DFT results

Compound; Symmetry; Case; Method; Result; experimental value
Ba2 Fe3 La1 O8; P4/mmm; -; DFT (r2SCAN); calculated band gap 0.80 eV; -
pyrochlore yttrium hafnate; Fd3̄m; -; r2SCAN+rVV10; magnetic moment 0.00 μ_B/atom; -
zinc cyanamide; I4̄2d; -; hybrid DFT (HSE06); calculated smallest direct gap 5.34 eV; -
Mg6Sc2O9; P-31m; -; DFT (r2SCAN); magnetic moment 0.00 μ_B/atom; -
Ac6 As1 S5; C2/m; -; DFT (r2SCAN); "E_surf for the lowest-energy termination of the most easily formed face 0.65 J/m2; work function of the most stable termination of the lowest-energy surface 1.84 eV"; -
Ge3 La5; P6₃/mcm; -; DFT (r2SCAN); "largest site-resolved magnetic moment 0.14 μB; abs(P(EF)) 26 %"; -
D023 MnPd₃(116) surface; -; -; DFT (r2SCAN); E_vac − EF 4.65 eV; -
NaLuO2; R-3m; -; DFT (r2SCAN); B0 98 GPa; -
La1 Nb1 O3(210) surface; Pnma; -; DFT (r2SCAN); E_surf 1.02 J/m2; -
Mo1 Se14 V6; Cm; -; hybrid DFT (HSE06); calculated band gap 0.43 eV; -
As3 Bi1 O6; P2₁; start: r²SCAN; G0W0@r2SCAN; "smallest direct quasiparticle gap from G0W0 on top of r2SCAN 4.75 eV; difference between the direct and fundamental band gaps (G0W0 from r2SCAN) 0.00 eV"; -
Be7 Mg4 Si1 Te12; P1; -; HSEsol; "calculated smallest direct gap 1.72 eV; calculated electronic band gap Eg with SOC included 1.40 eV; ρ 4.67 g/cc; formation energy with respect to competing phases 112 meV per atom"; -
Li10Sr5Ge4SiO20; P1; -; hybrid DFT (HSE06); calculated smallest direct gap 5.95 eV; -
PaCuSi; P63/mmc; -; DFT (r2SCAN); B0 143 GPa; -
FeAl2Si; P63/mmc; -; DFT (r2SCAN); formation energy per atom -0.24 eV per atom; -
Li1 P1 W1; Pmmn; -; DFT (r2SCAN); magnetic moment 0.00 μ_B/atom; -
Cu1 K1 Rh2 Se4; Cmcm; -; r2SCAN+rVV10; magnetic moment 0.00 μ_B/atom; -
cadmium cyanamide; R3̄m; -; r2SCAN+rVV10; B0 103 GPa; -
Ca2P2Se6; R-3; -; hybrid DFT (HSE06); formation energy per atom -0.99 eV per atom; -
Ag1 F12 Ga11 O12(100) surface; C2; -; HSE06, as a correction to r2SCAN+rVV10; "HSE06 ionization potential 9.61 eV; electron affinity (EA) from the HSE06 hybrid functional 7.18 eV"; -
Be2Ti3O8; Cmce; -; DFT (r2SCAN); formation energy per atom -3.09 eV per atom; -
Mg2 Te4 Zr1; P2/m; -; r2SCAN+rVV10; formation energy per atom -0.97 eV per atom; -
TaPd6Al; P63/mmc; neutral Pd vacancy; r2SCAN with the RPA's correction; V_Pd formation energy (RPA-corrected) 2.26 eV; -
Cs2 Mg1 Te2(100) surface; Ibam; -; DFT (r2SCAN); E_surf 0.18 J/m2; -
Ca1 Sb2 Zr1(011̄1) surface; P3̄m1; -; DFT (r2SCAN); E_surf 0.79 J/m2; -
Mg3 O6 W1; R3; -; hybrid DFT (HSE06); static dielectric constant κ 15.5; -
ScZr2N3; Immm; -; DFT (r2SCAN); B0 248 GPa; -
Hf9 O21 Ta1 Tl1; P1̄; -; DFT (r2SCAN); B0 127 GPa; -
Al1 As2 Ca2 Li3 Se2(101̄) surface; P2/m; -; r2SCAN+rVV10; E_surf 0.49 J/m2; -
Cu3 O12 Ta4; Im3̄; neutral O vacancy; DFT (r2SCAN); total magnetic moment difference (cell with one vacancy minus perfect cell) -2 μB; -
B1 Nd3 O9 W1; P6₃; -; DFT (r2SCAN); "ρ 7.05 g/cc; formation energy with respect to competing phases -24 meV per atom"; -
nickel diphosphide; Pnnm; -; OFR2; "ρ 4.88 g/cc; electronic density of states at the Fermi level N(EF) 0.21 per eV per atom"; NiP2 (phase not stated): density = 4.7 g/cm³ (synthesised at 65 kbar)